Calculated properties

Formula, Symmetry, System, Functional, Remark, Result
KScTi2O6, C2/c, "(001) surface, 11.7 Å film", PBEsol, -, ionization energy 6.04 eV
SnGaTi4 (11-20) surface, P-6m2, 4.6 Å film, PBEsol, -, work function 4.32 eV
Sn2Al3ZnCa3 (10-10) surface, P-62m, 12.6 Å film, SCAN+rVV10, -, density of states within about 0.2 eV of the Fermi level 0.375 states/eV per atom
Fe2PtNi, R-3m, -, HSE12s, -, calculated band gap 0.00 eV
PbBa3O5, P-43m, -, r2SCAN, -, volume 21.3 Å³ per atom
AuIr2Si2, I4/mmm, -, r²SCAN+SOC, -, density of states within about 0.2 eV of the Fermi level 0.178 states/eV per atom
Mo3CsS3 (10-10) surface, P63/m, 8.0 Å film, r2SCAN, -, work function 2.73 eV
MoTaSe3Te, Pmm2, -, r²SCAN+rVV10, -, lattice constant a 3.436 Å; lattice constant b 13.32 Å; lattice constant c 5.960 Å
W4TaTi (100) surface, Cmmm, 6.7 Å film, EAM (force field), -, surface energy 2.17 J/m²
Pb4SSe3, Pmm2, "neutral Pb vacancy (site 1 of 3), 32-atom cell", r²SCAN+rVV10, -, mean outward shift of the defect site's first shell of neighbours 0.042 Å; largest shift of a host atom 0.126 Å
GdF3 (010) surface, Pnma, 3.5 Å film, r2SCAN, -, ionization energy 9.39 eV
IrSr3LiO6, R-3c, "sodium-for-strontium substitution, 1 in 12", r2SCAN, -, substitution energy 3.21 eV
stannite-type SnHgCu2Se4, -, "titanium-for-copper substitution, 1 in 8", r2SCAN, -, lattice constant a 5.893 Å; lattice constant c 11.70 Å; mean distance from the doped site to its 4 nearest neighbours 2.445 Å; change in volume per atom 2.862 %
Sn4AuSb3 (110) surface, Pmn21, 12.0 Å film, PBEsol, doubtful: the gap is so narrow that the bands may be crossed or inverted, calculated smallest direct gap 0.339 eV
InZnY2 (110) surface, Fm-3m, 5.1 Å film, r2SCAN, -, surface energy 1.08 J/m²
MoSi2O6, C2/c, -, vdW-DF-cx, doubtful: it includes the strain energy of another functional's geometry, formation energy -2.39 eV per atom
PdHfSi, Pnma, "arsenic-for-silicon substitution, 1 in 8", HSE06, doubtful: it includes the strain energy of another functional's geometry, substitution energy 0.03 eV
NiFeAs, P-62m, "cobalt-for-nickel substitution, 1 in 9", PBEsol, not the ground state, density of states within about 0.4 eV of the Fermi level 0.829 states/eV per atom; spin polarisation near the Fermi level -52.22 %; net spin moment of the cell 13.22 μB; largest spin moment on one atom 1.729 μB
Pt8Sn, I4/mmm, "(001) surface, 4.0 Å film", PBEsol, -, surface energy 1.97 J/m²
OsTlO3, R-3, "(11-20) surface, 8.2 Å film", HISS, -, ionization energy 5.03 eV
RaMg2S3, Immm, -, r2SCAN, -, electron effective mass 0.44 electron masses
Al6C3N2, R-3m, "W substituting for Al (next to 1 N), 1 in 24", r²SCAN+rVV10, -, calculated gap between filled and empty levels 0.000 eV
Al2Ga3NP4, -, "(010) thin film, about 8 Å thick (on the ordered crystal's own axes), with As for the outermost P", HSE06, -, ionization energy 5.91 eV
Ag2Na4ICl5, C2/m, -, PBEsol, -, transverse speed of sound in a polycrystal 1.799 km/s; elastic Debye temperature 212.0 K